DFT results

1. B2 cobalt aluminide, at 6 GPa: DFT-PBEsol lattice parameter along the a axis 2.795 Å, ρ 6.532 g/cm³, mean distance to the closest neighbouring atom 2.421 Å, minimum distance from Al to its nearest neighbors 2.421 Å, longest center-to-vertex distance in the Al coordination polyhedron 2.421 Å, relative volume change -2.868 %; vs observed: CoAl (CsCl type, Pm-3m) at ambient pressure: a = 2.862 Å; CoAl (Pm-3m) at ambient pressure: density 6.1 g/cm³
2. TiMoS₄ (space group P-6m2): PBE+D3(BJ) lattice parameter along the a axis 3.219 Å, c lattice constant 11.85 Å, ρ 4.248 g/cm³, mean distance to the closest neighbouring atom 2.410 Å, minimum distance from Ti to its nearest neighbors 2.406 Å, longest center-to-vertex distance in the Ti coordination polyhedron 2.406 Å
3. Ga2AlAs3 (space group Imm2), +4.5% biaxial strain in the (001) plane: DFT-PBEsol lattice parameter along the a axis 4.209 Å, b lattice parameter 12.61 Å, c lattice constant 5.422 Å, ρ 4.514 g/cm³, mean distance to the closest neighbouring atom 2.498 Å, minimum distance from Al to its nearest neighbors 2.495 Å
4. Sn₂Si₂SO₇ (space group Cm): DFT-r2SCAN (remark: doubtful) lattice parameter along the a axis 9.095 Å, b lattice parameter 6.644 Å